Calculated properties

Q: What does r2SCAN+rVV10 give for the band of the bend of OH bonded to Si (mixed with the skeletal bend at CH bonded to two C and Hf; the lower in wavenumber of 2 such; one mode per cell) at the reacting site after the step O-H* + Hf(MeCp)2Me(OMe) → O-Hf(MeCp)2(OMe)* + CH4 on α-cristobalite SiO2(101) with 4.9 single silanols per nm² (1.6 nm² cell) (remark: the product may have lower forms)?
A: The relative contribution of the named vibration to the band is 34 %.

Q: What does RPBE on r2SCAN geometries give for P_Hf substitutional defect in amorphous Hf41Si11N48 (mean over sites) (remark: not checked against measurements; a learned potential made the glass; some hops differ from the host atom's; only 1 site gave a value; sites were chosen for an easy hop of the host's atom)?
A: The solute–vacancy binding energy for an adjacent Hf vacancy (positive = attraction) is 0.14 eV and the ΔEa vs Hf self-diffusion, vacancy hop (barrier difference − binding) is 0.27 eV.

Task: estimate the G0W0@ωB97X-D3(BJ)//ωB97X-D3(BJ) result for gaseous Fe(CO)(NO)2 (name: carbonyldinitrosyliron) (remark: not checked against measurements; spin-contaminated).
Answer: binding energy of the occupied level numbered 1 from the HOMO, degenerate sets counted once 8.2 eV, binding energy of the occupied level numbered 2 from the HOMO, degenerate sets counted once 8.6 eV, binding energy of the occupied level numbered 3 from the HOMO, degenerate sets counted once 8.7 eV, binding energy of the occupied level numbered 4 from the HOMO, degenerate sets counted once 9.0 eV, binding energy of the occupied level numbered 5 from the HOMO, degenerate sets counted once 9.4 eV and binding energy of the occupied level numbered 6 from the HOMO, degenerate sets counted once 9.7 eV

Task: estimate the HSE06 (relaxed in HSE06) result for interstitial O in amorphous In-Ga-Zn-O with an In:Ga:Zn atomic ratio of 2:1:2 (at a site where it rests at charge 0 as a peroxide ion, with O bonded to Ga at 1.97 Å, In at 2.24 Å, and O bonded to Zn at 1.98 Å, Zn at 2.00 Å, Zn at 2.43 Å) (remark: a learned potential made the glass; not checked against measurements, and a related check on crystals missed; one site in one model; a lower form exists; includes a lasting rearrangement of the glass).
Answer: correlation energy U -0.88 eV

Q: What does DFT-r2SCAN give for a Ga atom (bonded to 4 O; 3.54 Å from the defect) at interstitial H (charge +1; as a hydroxyl; nearest metals Ga at 2.4 Å, Ga at 2.4 Å, Ga at 2.8 Å, Ga at 3.0 Å and Ga at 3.3 Å) in a-Ga2O3 (remark: not checked against measurements; a learned potential made the glass; without the cell's charged background, about 0.2 eV higher per unit of positive charge; with the core hole its sign may differ)?
A: The initial-state chemical shift of the Ga 1s binding energy from its mean in the defect-free film is -0.14 eV and the Ga 1s binding energy shift in the initial-state approximation, relative to the same atom without the defect is 0.08 eV.

Task: estimate the LAK on r2SCAN geometries result for an O atom (bonded to 1 In and 3 Zn; 3.42 Å from the defect) at an O vacancy holding one H (charge -1; as H on metal; the missing O was bonded to 1 In and 3 Zn; nearest metals In at 1.5 Å, Zn at 1.8 Å, Zn at 1.9 Å, Zn at 2.2 Å and In at 3.3 Å) in a-InZnO (In:Zn = 1:3) (remark: such values missed their lab check; a learned potential made the glass; it may ionize in a larger cell; metals trap two of the electrons, and in HSE06 such forms are almost never as stable as charge +1).
Answer: ¹⁷O QCC (C_Q) 1.46 MHz

Q: What does PBEsol on r2SCAN+rVV10 geometries give for wurtzite GaN with Zn replacing Ga at the 180° domain wall on (21-30) (an IDB* with a kink every 2½ cells, whose step moves those kinks, charge -1, one defect per 87 Å² of wall) (remark: not checked against measurements; uncorrected for its images' field, which can attract the wall)?
A: The binding energy of the defect to the domain wall, positive for attraction is 0.043 eV and the absolute domain-to-domain energy difference of the defect is 0.000 eV.

Task: estimate the PBE0-D3(BJ)/SMD//B3LYP-D4 result for the solution-phase Si-Si bond oxidation of Si(OH)3-Si(SiH3)3 (Si cluster model, oxidizer: H2O2, solvent: water) (3 further explicit waters, etchant at 1 mol/L, multistep oxidation) (remark: this method missed its lab check; in ωB97M-V/SMD it lies below a neighboring minimum, so is no barrier from that side).
Answer: free energy of TS1 (Si–O formation with H transfer) relative to the isolated reactants at 25 °C 71.5 kJ/mol